DFT results

Crystal  Space group  Method  Result
InGa5AlAs7  R3m  DFT (r2SCAN)  average volume per atom 24 Å3/atom
monoclinic BaSr2ZnTe4  P2/m  hybrid DFT (HSE06)  calculated VBM–CBM gap 1.2 eV